Computed values

1. first transition state in the aqueous cleavage of the Ga-O bond of Ga(OH)2(H2O)-OIn(OH)2(H2O) (a cluster model of an oxide of In, Ga, Zn or Sn, such as IGZO or ITO) by oxalic acid, 3 further explicit waters, etchant at 1 mol/L, a path on which the metal first binds the new group; at this point: Ga-O forms: ωB97M-V/SMD//B3LYP-D4 Wiberg bond index of the forming Ga–O bond 0.19